Calculated properties

r²SCAN predicts that α-Pt2Si has a crystallographic density D_x of 14.99 g/cc, an energy of cohesion of 6.11 eV/atom and a density of states at the Fermi level of 0.23 per eV per atom. In the lab, it shows a density of 15.196 g/cm³ (α, ZrH2 type, at 34 at.% Si, X-ray density).

r2SCAN+rVV10 gives Tl2HgGeSe4 [I-42m] a crystallographic density D_x of 7.66 g/cc, an energy relative to competing phases of -14 meV per atom and an energy of cohesion of 2.94 eV/atom. Experiment gives Tl2HgGeSe4 (I-42m) a density of 7.716 g/cm³ (tetragonal, calculated from X-ray cell).

r²SCAN predicts that trigonal NaLiCdSe2 [P3m1] has a crystallographic density D_x of 4.29 g/cc, an energy relative to competing phases of -14 meV per atom and an energy of cohesion of 2.90 eV/atom.

r²SCAN gives antiperovskite Sc3InN [Pm-3m] a crystallographic density D_x of 4.95 g/cc, an energy relative to competing phases of -113 meV per atom, an energy of cohesion of 5.13 eV/atom and a density of states at the Fermi level of 0.47 per eV per atom.

r²SCAN predicts that cubic Ru2NbAl [Fm-3m] has a crystallographic density D_x of 9.18 g/cc, an energy relative to competing phases of -185 meV per atom, an energy of cohesion of 6.40 eV/atom and a density of states at the Fermi level of 0.04 per eV per atom.

r²SCAN gives rhombohedral Na2Mg(CO3)2 [R-3] a crystallographic density D_x of 2.77 g/cc, an energy relative to competing phases of -9 meV per atom and an energy of cohesion of 5.32 eV/atom. When it is measured, the density is 2.737 g/cm³ (eitelite).

r2SCAN+rVV10 predicts that rhombohedral K4BeSb2 [R-3m] has a crystallographic density D_x of 2.44 g/cc, an energy relative to competing phases of 0 meV per atom and an energy of cohesion of 2.36 eV/atom.

r2SCAN+rVV10 predicts that cubic Cs2AgLuCl6 [Fm-3m] has a crystallographic density D_x of 4.33 g/cc, an energy relative to competing phases of -18 meV per atom and an energy of cohesion of 3.93 eV/atom.

r2SCAN+rVV10 predicts that tetragonal Tl2CdSnTe4 [I-42m] has a crystallographic density D_x of 7.31 g/cc, an energy relative to competing phases of -17 meV per atom and an energy of cohesion of 2.82 eV/atom.

r²SCAN gives L12 HfAl3 [Pm-3m] a crystallographic density D_x of 6.43 g/cc, an energy relative to competing phases of 30 meV per atom, an energy of cohesion of 4.69 eV/atom and a density of states at the Fermi level of 0.41 per eV per atom. Experimentally, HfAl3 (I4/mmm) has a density of 6.31 g/cm³ (X-ray).

r²SCAN gives trigonal NaAgCdSe2 [P3m1] a crystallographic density D_x of 5.51 g/cc, an energy relative to competing phases of 16 meV per atom and an energy of cohesion of 2.75 eV/atom.

r²SCAN predicts that CeAlSi2 [P-3m1] has a crystallographic density D_x of 4.45 g/cc, an energy relative to competing phases of -7 meV per atom, an energy of cohesion of 4.76 eV/atom and a density of states at the Fermi level of 0.41 per eV per atom.

r2SCAN+rVV10 predicts that half-Heusler YPdSb [F-43m] has a crystallographic density D_x of 7.50 g/cc, an energy relative to competing phases of -130 meV per atom and an energy of cohesion of 5.10 eV/atom.

r²SCAN predicts that tetragonal KLiTe [P4/nmm] has a crystallographic density D_x of 3.20 g/cc, an energy relative to competing phases of -57 meV per atom and an energy of cohesion of 2.83 eV/atom.

r²SCAN predicts that cubic CeMgHg2 [Fm-3m] has a crystallographic density D_x of 9.49 g/cc, an energy relative to competing phases of 21 meV per atom, an energy of cohesion of 2.14 eV/atom and a density of states at the Fermi level of 0.54 per eV per atom.

r²SCAN predicts that rhombohedral BiScO3 [R3c] has a crystallographic density D_x of 7.27 g/cc, an energy relative to competing phases of 27 meV per atom and an energy of cohesion of 5.51 eV/atom.